Ba4Nb2TeO12 [#160] was studied in HSE06 hybrid DFT, where its clamped-ion dielectric permittivity ε(∞) equals 4.13, its RI equals 2.03, its Δn equals 0.111, its below-bandgap Fresnel reflectance equals 0.116 and its αel equals 33.5 Å³ per formula unit.

3R-CuRhO2 was studied in r2SCAN meta-GGA, where its largest ωLO among the polar modes equals 720 cm^-1.

Within r2SCAN+rVV10, Na4BaCl6 [#63] is found to have a one-dimensional rms displacement of Na atoms at 298 K of 0.143 Å, a one-dimensional rms displacement of Ba atoms at 298 K of 0.131 Å and a one-dimensional rms displacement of Cl atoms at 298 K of 0.133 Å.

Ca4SbPO [#107] was studied in r2SCAN with spin–orbit coupling, where its Seebeck coefficient at zero doping and 900 K with 1/τ(E) ∝ DOS(E) equals -576 uV/K.

Within HSE06 with spin–orbit coupling, electrons in potassium calcium fluorocarbonate [#187] is found to have a peak relaxation-time-normalized power factor at 300 K of 3.3 ×10¹⁰ W/(m K² s), a peak relaxation-time-normalized power factor at 600 K of 9.1 ×10¹⁰ W/(m K² s) and a peak relaxation-time-normalized power factor at 900 K of 16 ×10¹⁰ W/(m K² s).

Within r2SCAN meta-GGA, SrScSi4N7 [P63mc] is found to have a highest longitudinal piezoelectric constant e of 0.17 C m⁻², an effective d33 along the optimum direction of 0.6 pC/N, a maximum piezoelectric strain constant in shear of 0.8 pC/N, an absolute hydrostatic piezoelectric constant dh of 0.1 pC/N, a piezoelectric voltage constant g33 maximized over crystal orientation of 5.0 mV m/N and a largest electromechanical coupling k_t² of 0.1 %.

Within r2SCAN meta-GGA, lithium hydrogen selenite [#19] is found to have a max. EO coefficient rij of 0.64 pm/V, a (n³r)_max of 2.73 pm/V and a maximum electro-optic figure of merit n³r/ε (ε along the field) of 0.47 pm/V.

SnTeO4 [#30] was studied in HSE06 hybrid DFT, where its clamped-ion dielectric permittivity ε(∞) equals 4.91, its RI equals 2.22, its Δn equals 0.176, its below-bandgap Fresnel reflectance equals 0.143 and its αel equals 10.8 Å³ per formula unit.